Computed values

Calculations on the reaction SiN(CH3)2* + H* → HN(CH3)2* + Si* on Si-terminated tetragonal WSi2(112) with r²SCAN+rVV10//rev-vdW-DF2 (remark: the same calculation in rev-vdW-DF2 missed its lab check; the saddle is only one stage's, and another may be higher; DFT didn't follow the whole path) yield an activation barrier with respect to the separately adsorbed reactants of 1.19 eV.